Computed values

DFT (r2SCAN) predicts that Mg on Si's site in 4H-SiC [P63mc] (4H polytype, charge +1, C3v symmetry) has a mean distance from Mg to 4 C neighbours (for the defect's Mg) of 2.117 Å and a net spin moment of 3 μB.